Compound; Symmetry; System; Theory; Remark; Result
La4SnPTe2; P2/m, No. 10; neutral P on the Te site (P(Te)) (site 2 of 2), 32-atom cell, from the pure elements; PET-OMat-S (machine-learned potential); -; defect formation enthalpy ΔH_f 0.3 eV
B6N3P2As; P3m1, No. 156; neutral vacant N site (Va(N)) (site 3 of 3), 48-atom cell; r²SCAN; doubtful: the cell, or its vacuum, may be too small for this result; max. displacement of host atoms 0.651 Å
La2PtAs2; P63/mmc; (10-10) surface, 3.8 Å film; HSE; -; theoretical minimum direct energy gap 0.634 eV
MgZrNb2O8; C2; neutral Mg-on-Nb antisite (site 1 of 2), 24-atom cell, from the pure elements; r²SCAN; -; defect formation enthalpy ΔH_f 8.1 eV
Ti2BN; Cmcm, No. 63; (100) face, 4.7 Å film; HSE; -; theoretical band gap 0.0 eV
Ba8Rh3Ag; R-3m, No. 166; neutral vacant Rh site (Va(Rh)), 24-atom cell, from the pure elements; BEEF-vdW; doubtful: it includes the strain energy of another functional's geometry; defect formation enthalpy ΔH_f 0.5 eV
Ba2TaAs3; Cmcm, No. 63; (100) face, 6.4 Å film; GGA-PBEsol; -; surface energy 0.6 J/m^2
Ni5As; C2/m; -; LDA (VWN); -; near-Fermi-level density of states (DOS, window half-width ≈ 0.4 eV) 1.291 states/eV per atom